Calculated properties

- rhombohedral In4Ir2Mg [R-3m]: r2SCAN modulus of the iridium nuclear quadrupole coupling e²Qq/h 42.3 MHz, highest pure quadrupole resonance frequency of iridium 21.2 MHz
- NiPd8Ga2 [C2/m]: r2SCAN modulus of the gallium nuclear quadrupole coupling e²Qq/h 15.5 MHz, highest pure quadrupole resonance frequency of gallium 8.47 MHz
- orthorhombic IrCoFe6 [Cmmm]: r2SCAN modulus of the iridium nuclear quadrupole coupling e²Qq/h 87.9 MHz, highest pure quadrupole resonance frequency of iridium 46.4 MHz
- monoclinic Sr2CmOsO6 [P2_1/c]: r2SCAN modulus of the osmium nuclear quadrupole coupling e²Qq/h 32.7 MHz, highest pure quadrupole resonance frequency of osmium 17.0 MHz
- BaIrAgGe [P4/nmm]: r2SCAN modulus of the iridium nuclear quadrupole coupling e²Qq/h 342 MHz, highest pure quadrupole resonance frequency of iridium 171 MHz
- orthorhombic IrLaSe3 [Pnma]: r2SCAN modulus of the iridium nuclear quadrupole coupling e²Qq/h 177 MHz, highest pure quadrupole resonance frequency of iridium 94.1 MHz
- tetragonal Zn4AuLa2Ge3 [P-4m2]: r2SCAN modulus of the gold nuclear quadrupole coupling e²Qq/h 340 MHz, highest pure quadrupole resonance frequency of gold 170 MHz
- Sr8CuAu2 [C2/m]: r2SCAN modulus of the gold nuclear quadrupole coupling e²Qq/h 136 MHz, highest pure quadrupole resonance frequency of gold 68.7 MHz